rev-vdW-DF2 run on Hf(NH2)Cp2Cl adsorbed on Hf/N-terminated HfN(100) finished: shortest Hf–N bond length between adsorbate and surface = 2.27 Å, shortest Hf(adsorbate)–Hf(surface) bond length = 3.19 Å, shortest C–Hf bond length between adsorbate and surface = 2.44 Å, shortest Cl–Hf bond length between adsorbate and surface = 2.59 Å, shortest N–Hf bond length between adsorbate and surface = 2.26 Å, length of the longest Hf-C bond within the adsorbed species = 2.77 Å